Formula	Symmetry	Theory	Phonon-limited resistivity at 300 K [μΩ cm]
trigonal C2NZr3	P-3m1	r²SCAN	12.0